DFT results

r2SCAN gives a neutral Si vacancy in Zr3FeAl3Si2 (P31m) (27-atom cell) a mean outward shift of the defect site's first shell of neighbours of -0.033 Å and a largest shift of a host atom of 0.056 Å.
r2SCAN gives a neutral vacant Mg site (VMg) (site 1 of 2) in Mg₂CdZn₃O₆ (magnesium cadmium zinc oxide) (Pm) (24-site supercell) a mean outward shift of the defect site's first shell of neighbours of 0.273 Å and a largest shift of a host atom of 0.291 Å.
r2SCAN predicts that a neutral Nb antisite on the Rh site (NbRh) in Nb₂RhAl₃ intermetallic (P6₃/mmc) (36-site supercell) has a mean outward shift of the defect site's first shell of neighbours of 0.118 Å and a largest shift of a host atom of 0.126 Å.
r2SCAN predicts that a neutral Ga antisite on the Ru site (GaRu) in RuPdGa₂ intermetallic (Fm-3m) (32-site supercell) has a mean outward shift of the defect site's first shell of neighbours of 0.074 Å and a largest shift of a host atom of 0.074 Å.
r2SCAN predicts that a neutral vacant Si site (VSi) (next to 4 Si) in Si₃C (P-3m1) (32-site supercell) has a mean outward shift of the defect site's first shell of neighbours of -0.375 Å and a largest shift of a host atom of 0.452 Å.
PBEsol predicts that a neutral Ge vacancy in SrGeF6 (R-3) (32-atom cell) has a mean outward shift of the defect site's first shell of neighbours of -0.492 Å and a largest shift of a host atom of 2.184 Å.
r2SCAN predicts that a neutral Al antisite on the Cu site (AlCu) (site 2 of 2) in Ru₂Cu₃Al₁₀ intermetallic (P-1) (30-site supercell) has a mean outward shift of the defect site's first shell of neighbours of 0.110 Å and a largest shift of a host atom of 0.144 Å.
PBEsol gives a neutral vacant Fe site (VFe) in CFTS (P-42m) (32-site supercell) a mean outward shift of the defect site's first shell of neighbours of -0.041 Å and a largest shift of a host atom of 0.145 Å.
r2SCAN predicts that a neutral Cu vacancy (site 2 of 2) in Ni3Cu4 (I4/mmm) (35-atom cell) has a mean outward shift of the defect site's first shell of neighbours of -0.032 Å and a largest shift of a host atom of 0.040 Å.
r2SCAN predicts that a neutral Rb antisite on the Ca site (RbCa) in Rb₂CaMgBi₂ intermetallic (P-4m2) (24-site supercell) has a mean outward shift of the defect site's first shell of neighbours of 0.206 Å and a largest shift of a host atom of 0.210 Å.
r2SCAN predicts that a neutral Ta vacancy (site 1 of 2) in TiTaNbC3 (P3m1) (48-atom cell) has a mean outward shift of the defect site's first shell of neighbours of 0.059 Å and a largest shift of a host atom of 0.079 Å.
r2SCAN predicts that a neutral Se vacancy (site 2 of 3) in TlAsSe3 (P21) (40-atom cell) has a mean outward shift of the defect site's first shell of neighbours of -0.599 Å and a largest shift of a host atom of 0.874 Å.
r2SCAN gives a neutral vacant Te site (VTe) (4-fold site) in Ru₃Te₈ (ruthenium telluride) (R-3) (33-site supercell) a mean outward shift of the defect site's first shell of neighbours of 0.054 Å and a largest shift of a host atom of 0.333 Å.
r2SCAN gives a neutral Ta antisite on the Nb site (TaNb) (6-fold site) in TaNbN₂ (tantalum niobium nitride) (P321) (36-site supercell) a mean outward shift of the defect site's first shell of neighbours of -0.013 Å and a largest shift of a host atom of 0.013 Å.
r2SCAN predicts that a neutral Rh antisite on the Al site (RhAl) in Hf₃Rh₂PdAl₃ intermetallic (P31m) (27-site supercell) has a mean outward shift of the defect site's first shell of neighbours of 0.188 Å and a largest shift of a host atom of 0.294 Å.
r2SCAN predicts that a neutral vacant O site (VO) (site 8 of 8) in LiLa₃Ti₄O₁₂ (lithium lanthanum titanium oxide) (Cm) (40-site supercell) has a mean outward shift of the defect site's first shell of neighbours of 0.083 Å and a largest shift of a host atom of 0.232 Å.
r2SCAN predicts that a neutral As-on-In antisite (site 1 of 2) in InGa2N2As (P3m1) (48-atom cell) has a mean outward shift of the defect site's first shell of neighbours of -0.047 Å and a largest shift of a host atom of 0.139 Å.
r2SCAN gives a neutral Bi vacancy (site 1 of 2) in CaBi2RuO6 (R3) (30-atom cell) a mean outward shift of the defect site's first shell of neighbours of 0.276 Å and a largest shift of a host atom of 0.977 Å.
r2SCAN predicts that a neutral vacant Pt site (VPt) (14-fold site) in Mg₂Pt₆B (magnesium platinum boride) (P4/mmm) (36-site supercell) has a mean outward shift of the defect site's first shell of neighbours of -0.259 Å and a largest shift of a host atom of 0.259 Å.
r2SCAN predicts that a neutral In-on-Ga antisite (site 4 of 4) in In3Ga4P3As4 (R3m) (42-atom cell) has a mean outward shift of the defect site's first shell of neighbours of 0.133 Å and a largest shift of a host atom of 0.143 Å.
r2SCAN gives a neutral B vacancy in Ga3BAs4 (P3m1) (32-atom cell) a mean outward shift of the defect site's first shell of neighbours of 0.115 Å and a largest shift of a host atom of 0.398 Å.
r2SCAN predicts that a neutral Ga antisite on the Sb site (GaSb) (site 6 of 7) in In₃Ga₃AlSb₇ (indium gallium aluminum antimonide) (Cm) (42-site supercell) has a mean outward shift of the defect site's first shell of neighbours of -0.164 Å and a largest shift of a host atom of 0.201 Å.
PBEsol gives a neutral V vacancy (site 1 of 3) in KV5S8 (C2/m) (28-atom cell) a mean outward shift of the defect site's first shell of neighbours of -0.046 Å and a largest shift of a host atom of 0.084 Å.
PBEsol gives a neutral vacant Co site (VCo) (site 1 of 2) in Ti₅Co₄Pd intermetallic (P4/mmm) (40-site supercell) a mean outward shift of the defect site's first shell of neighbours of -0.067 Å and a largest shift of a host atom of 0.193 Å.